Se6Ti2Zr [R-3] / r²SCAN+D3(BJ)-ATM / density of states within about 0.2 eV of the Fermi level 0.113 states/eV per atom
Ge4NbV4Zr3 [I4mm] / SOGGA / density of states within about 0.4 eV of the Fermi level 0.506 states/eV per atom
Ba5N2S2 [C2/m] / HSE06 / electron effective mass 0.37 m_e
Al2Ga2InP5 [R3m] / PET-OMat-S (machine-learned potential) / bulk modulus 74 GPa